Computed values

Calculations on Sr2CaPbO (P4/mmm) with MACE-MPA-0 (machine-learned potential) yield a Debye temperature from elastic wave velocities of 276.8 K.